Compound  Case  Method  Remark  Result
CH2CH2OH adsorbed on Ru(0001) precovered with 1.3 PhEt per nm²  1.59 nm² cell, PhEt: ethylbenzene  optB88-vdW//rev-vdW-DF2  the same calculation in rev-vdW-DF2 missed its lab check on clean surfaces  E_form (ref. CH₄(g), H₂O(g), H₂(g)) 1.39 eV
hole-induced peroxide defect (self-trapped holes, net charge +2) in amorphous In-Ga-Zn oxide of atomic ratio In:Ga:Zn = 5:1:3  on atoms within a few Å of an O site at the top of the valence band, originally bonded to Zn at 1.95 Å, Zn at 2.05 Å, In at 2.15 Å, In at 2.19 Å, Fermi level at the conduction band minimum, against the perfect film  HSE06 (relaxed in HSE06)  a learned potential made the glass; not checked against measurements, and a related check on crystals missed; one site in one model  formation energy in charge state +2 2.95 eV
SiHI₂ on (110)-oriented tetragonal MoSi₂ with a mixed Mo/Si terminating layer  -  RPBE//rev-vdW-DF2  the same calculation in rev-vdW-DF2 missed its lab check; some starts fell apart, so it may be short-lived  E_form (ref. HI(g), SiH₄(g), H₂(g)) -2.54 eV
Al(CH₃)F on Al/Ni-terminated NiAl(110)  -  RPBE//rev-vdW-DF2  the same calculation in rev-vdW-DF2 missed its lab check  E_f (vs. Al(s), CH₄(g), HF(g), H₂(g)) -1.48 eV